[r²SCAN] orthorhombic CaPdGa4 (Pmma, #51): mean Ca Bader volume = 14.0 Å³, mean Pd Bader volume = 20.4 Å³, mean Ga Bader volume = 19.3 Å³
[r2SCAN+rVV10] triclinic HgPuI3 (P-1, #2): effective hole mass for density of states calculations = 4.7 m_e, effective DOS N_v (T = 300 K) = 2.5e+20 cm⁻³, energy separation to the next valence band of the same spin = 0.00 eV
[r²SCAN] PtAgAu3 (C2/c): formation energy from the elements = 0.0 eV per atom
[r²SCAN] tetragonal LaAs2 (I4_1/amd, #141): imaginary part of the interband dielectric function at 0.5 eV = 47, imaginary part of the interband dielectric function at 0.75 eV = 23, imaginary part of the interband dielectric function at 1 eV = 19, imaginary part of the interband dielectric function at 1.25 eV = 19, imaginary part of the interband dielectric function at 1.5 eV = 13, imaginary part of the interband dielectric function at 2 eV = 10
[r²SCAN] triclinic Ti4Ta2Nb5 (P-1, #2): shortest Ta–Nb distance = 2.81 Å, nearest-neighbour spacing d(Nb–Nb) = 2.82 Å, nearest-neighbour spacing d(Ti–Ti) = 2.82 Å
[r²SCAN] CaPdAu11 (C2/m): ω_p = 5.34 eV, root mean square (RMS) electron velocity on the Fermi surface = 8.90 ×10⁵ m/s, ρ_0λ product = 16.0 ×10⁻¹⁶ Ω m², plasma frequency along the direction where it is lowest = 4.27 eV, largest principal plasma frequency = 5.82 eV, ρλ product along the best axis = 13.9 ×10⁻¹⁶ Ω m²
[r²SCAN] orthorhombic LaCo2Al5 (Immm, #71): DOS at E_F = 0.53 per eV per atom
[r²SCAN] rhombohedral Ga3O3(PO4) (R3m, #160): hole effective mass in the ab plane = 3.9 m_e, effective mass of holes in the c direction = 2.8 m_e
[r2SCAN shifted to the HSE06 gap] rhombohedral LaWN3: theoretical offset of the absorption onset above the band gap = 0.31 eV, E_onset (direct absorption, α = 10/μm) = 2.77 eV, direct-transition absorption coefficient α(589 nm) = 0.00 per μm, ideal PCE at 0.5 μm absorber thickness (direct transitions only) = 13.6 %
[r²SCAN] monoclinic CrRh3As4 (Pm, #6): average volume per atom = 16 Å³/atom
[r2SCAN+rVV10 shifted to the HSE06 gap] triclinic C17H14O6 (P-1, #2): RI (long-wavelength limit) = 1.89, optical dielectric constant = 3.57, optical constant n at 589 nm = 2.00, Δn (long-wavelength limit) = 0.626, birefringence (λ = 589 nm) = 0.812, Abbe no. = 8.6
[r²SCAN] tetragonal CeAcPa2O8 (I-4m2, #119): hole effective mass in the ab plane = 13 m_e
[r2SCAN+rVV10 shifted to the HSE06 gap] monoclinic C6H8N2O4S (P2_1/m, #11): RI (long-wavelength limit) = 1.69, optical dielectric constant = 2.87, optical constant n at 589 nm = 1.73, Δn (long-wavelength limit) = 0.328, birefringence (λ = 589 nm) = 0.362, Abbe no. = 31
[r2SCAN+rVV10] hexagonal Ba3As2P (P-62m, #189): m_e* = 0.30 m_e
[r2SCAN+rVV10] triclinic InGaS3 (P1, #1): hole mass 2° off the bc-plane normal = 3.0 m_e, hole band mass in a direction inclined at 10° to [001] = 7.7 m_e, hole effective mass at 18° from the b axis = 9.6 m_e
[r²SCAN] cubic CuFeRh4Se8 (F-43m, #216): G = 38.0 GPa, modulus of elasticity in tension = 101 GPa, negative ratio of transverse to axial strain = 0.32, density = 6.96 g/cm³, inverse volume compressibility = 95.5 GPa, universal anisotropy = 0.00
[r²SCAN] trigonal Fr2PdC2 (P-3m1, #164): hole effective mass in the ab plane = 16 m_e, effective mass of holes in the c direction = 0.27 m_e
[r2SCAN+U] YCoTeO6 (P-31c): C11 = 319 GPa, C12 = 133 GPa, C13 = 112 GPa, C33 = 218 GPa, C44 = 88.7 GPa, C15 = 24.2 GPa
[r²SCAN] MnNiP6 (C2/m): ω_p = 1.75 eV, root mean square (RMS) electron velocity on the Fermi surface = 3.05 ×10⁵ m/s, ρ_0λ product = 55.1 ×10⁻¹⁶ Ω m², plasma frequency along the direction where it is lowest = 1.54 eV, largest principal plasma frequency = 1.92 eV, ρλ product along the best axis = 48.3 ×10⁻¹⁶ Ω m²
[r2SCAN+rVV10] K4AuBr2Cl (P2/m): electric field gradient V_zz at Cl = -0.25 ×10²¹ V/m², (V_xx − V_yy)/V_zz at the Cl site = 0.60, absolute value of the nuclear quadrupole coupling constant of chlorine = 0.489 MHz, highest pure quadrupole resonance frequency of chlorine = 0.258 MHz
[r2SCAN shifted to the HSE06 gap] LuCu2O4 (I41/a): n_o(589 nm) = 3.47, index of refraction for c-polarized light (589 nm) = 3.98
[r²SCAN] tetragonal Ag2AuBi (P4/mmm, #123): nearest-neighbour spacing d(Ag–Ag) = 3.05 Å, shortest Au–Bi distance = 3.05 Å
[r²SCAN] tetragonal MnFePd6 (P4/mmm, #123): CIELAB lightness = 81, redness (a*) = 2, CIE 1976 b* coordinate = -4, CIE 1976 a,b chroma = 4
[HSE] SrRuPdAs2 (I-4m2): theoretical energy band gap = 0.0 eV
[r²SCAN] rhombohedral YCuAl2 (R-3m, #166): CIELAB lightness = 78, redness (a*) = -1, CIE 1976 b* coordinate = -1, CIE 1976 a,b chroma = 1
[r²SCAN] monoclinic V2Mn4Ga3C3 (C2/c, #15): ρλ figure of merit along the worst transport axis = 54.7 ×10⁻¹⁶ Ω m²
[r2SCAN+rVV10] rhombohedral KNbI3Cl3 (R3m, #160): m_e* = 1.40 m_e
[r²SCAN] tetragonal GdCo4B4 (P4_2/nmc, #137): total magnetic moment per atom = 1.1 Bohr magnetons per atom
[r²SCAN] monoclinic KCuTiTeSeS (P2_1/m, #11): shortest Cu–Se distance = 2.44 Å, shortest Ti–S distance = 2.48 Å, shortest Cu–Te distance = 2.55 Å, shortest K–S distance = 3.23 Å
[r2SCAN+rVV10] C12H17NO7 (C2): m_e* = 10.00 m_e
[r2SCAN+U] trigonal Ni3AlO6 (P-3m1, #164): mean Ni Bader volume = 7.4 Å³, mean Al Bader volume = 3.8 Å³, mean O Bader volume = 12.2 Å³
[r2SCAN+U+rVV10] triclinic C12H16I3KMnO15 (P1, #1): electric field gradient V_zz at K = -2.49 ×10²¹ V/m², (V_xx − V_yy)/V_zz at the K site = 0.63, absolute value of the nuclear quadrupole coupling constant of potassium = 3.63 MHz, highest pure quadrupole resonance frequency of potassium = 1.93 MHz, electric field gradient V_zz at Mn = -3.09 ×10²¹ V/m², (V_xx − V_yy)/V_zz at the Mn site = 0.52